First-principles data

Q: What does r2SCAN+D3(BJ) give for neutral P on the In site in InGa2P3 (#3) (relative to the pure elements, supercell of 24 atoms)?
A: The defect formation enthalpy ΔHf is 2.66 eV.

Task: estimate the r2SCAN+D3(BJ) result for the (110) surface of Zr2ZnIn (P4/mmm) (6.4 Å film) (remark: doubtful).
Answer: density of states N(E) averaged over approximately EF ± 0.2 eV 0.944 states/eV per atom

Q: What does N12 give for La2Ni2O5 (#15)?
A: The density of states N(E) averaged over approximately EF ± 0.4 eV is 0.220 states/eV per atom, the spin polarisation of the electronic states near the Fermi level is -41.33 % and the largest local magnetic moment (spin contribution) is 1.164 Bohr magnetons.

Q: What does r2SCAN+D3(BJ) give for Zn6S5Se (#146)?
A: The calculated Eg is 2.51 eV.

Task: estimate the HISS result for the (11-20) surface plane of CaMg2PBi (#156) (film 8.9 angstroms in thickness).
Answer: EA 3.05 eV

Task: estimate the DFT-PBEsol result for KInH (#166).
Answer: E_f -0.18 eV per atom

Q: What does r2SCAN+SOC give for the (100) surface plane of BaZn2Sb2 (#129) (film 12.6 angstroms in thickness)?
A: The vacuum work function is 3.68 eV.

Task: estimate the r2SCAN+rVV10 result for neutral Cr on the Te site (site 1 of 2) in CsCrTe2 (#160) (28-site supercell).
Answer: calculated widest band gap in the vicinity of the Fermi level 0.265 eV and calculated energy gap between occupied and unoccupied states 0.180 eV

Q: What does DFT-r2SCAN give for the (100) surface of Pt8Ge (I4/mmm) (16.5 Å film)?
A: The calculated Eg is 0.00 eV.

Task: estimate the DFT-PBEsol result for the (100) surface plane of SrS3 (strontium trisulfide) (#41) (film 16.9 angstroms in thickness).
Answer: calculated minimum direct band gap 0.924 eV

Task: estimate the PET-MAD-S 1.6 (machine-learned potential) result for ordered Cd0.8Zn0.2S0.2Te0.5Se0.3 (#5).
Answer: mean atomic volume 29.8 Å3/atom

Task: estimate the DFT-r2SCAN result for Co at the Ni position in V7Ni (#229) (sublattice concentration 1/4).
Answer: ΔE_sub -0.09 eV